Computed values

Crystal, Case, Method, Remark, Result
"a 3-atom Co cluster on TiN(111), with a full layer of O in the places of the next N", lowest heaped or upright form, r2SCAN+rVV10, an idealized termination, "smallest Co-Co separation within the cluster 2.28 angstrom; shortest bond length to surface O 2.03 angstrom; Q_Bader of the cluster 1.54 e; net Hirshfeld spin moment of the cluster 6.8 μ_B; binding energy of the cluster to the surface, relative to the free cluster in the same frozen geometry (positive if bound) 4.15 eV"
Co_6 cluster on the clean distorted cubic TaN(100) surface, energetically preferred 3D or upright adsorption geometry, DFT (PBEsol), "the program warned about an electronic state; a soft, vacancy-free slab, unlike the real crystal", "smallest Co-Co separation within the cluster 2.27 angstrom; shortest bond length to surface N 1.85 angstrom; Q_Bader of the cluster -0.69 e; net Hirshfeld spin moment of the cluster 7.2 μ_B; binding energy of the cluster to the surface, relative to the free cluster in the same frozen geometry (positive if bound) 11.10 eV"
a 5-atom Co cluster on bare NiAl(110), lowest flat-lying form, r2SCAN+rVV10, -, "smallest Co-Co separation within the cluster 2.42 angstrom; shortest bond length to surface Ni 2.28 angstrom; Q_Bader of the cluster -1.17 e; net Hirshfeld spin moment of the cluster 10.0 μ_B; binding energy of the cluster to the surface, relative to the free cluster in the same frozen geometry (positive if bound) 10.20 eV"
"5-atom cobalt cluster on oxygen-covered Ru(0001) (1/4 monolayer, hcp hollows, 2×2)", most stable isomer lying flat on the surface, r2SCAN+rVV10, the slab's magnetism may be an artefact, "smallest Co-Co separation within the cluster 2.30 angstrom; shortest bond length to surface O 1.96 angstrom; Q_Bader of the cluster 1.37 e; net Hirshfeld spin moment of the cluster 10.2 μ_B; binding energy of the cluster to the surface, relative to the free cluster in the same frozen geometry (positive if bound) 10.45 eV"
5-atom Co cluster on the bare TaC(100) surface, energetically preferred 3D or upright adsorption geometry, r2SCAN+rVV10, -, "smallest Co-Co separation within the cluster 2.33 angstrom; shortest bond length to surface C 1.88 angstrom; Q_Bader of the cluster 0.01 e; net Hirshfeld spin moment of the cluster 10.0 μ_B; binding energy of the cluster to the surface, relative to the free cluster in the same frozen geometry (positive if bound) 10.06 eV"
Co cluster with 4 atoms on Cu(100), most stable isomer lying flat on the surface, r2SCAN+rVV10, -, "smallest Co-Co separation within the cluster 2.39 angstrom; shortest bond length to surface Cu 2.40 angstrom; Q_Bader of the cluster 0.38 e; net Hirshfeld spin moment of the cluster 8.2 μ_B; binding energy of the cluster to the surface, relative to the free cluster in the same frozen geometry (positive if bound) 8.81 eV"
4-atom Co cluster on the bare GaN(10-10) surface, most stable isomer lying flat on the surface, r2SCAN+rVV10, the flat form isn't level, "smallest Co-Co separation within the cluster 2.26 angstrom; shortest bond length to surface N 1.94 angstrom; Q_Bader of the cluster 0.96 e; net Hirshfeld spin moment of the cluster 7.9 μ_B; binding energy of the cluster to the surface, relative to the free cluster in the same frozen geometry (positive if bound) 7.45 eV"
Co_6/ML-MoSe2 (ML = monolayer), most stable isomer lying flat on the surface, r2SCAN+rVV10, the flat form isn't level, "smallest Co-Co separation within the cluster 2.29 angstrom; shortest bond length to surface Se 2.28 angstrom; Q_Bader of the cluster 0.88 e; net Hirshfeld spin moment of the cluster 12.2 μ_B; binding energy of the cluster to the surface, relative to the free cluster in the same frozen geometry (positive if bound) 4.29 eV"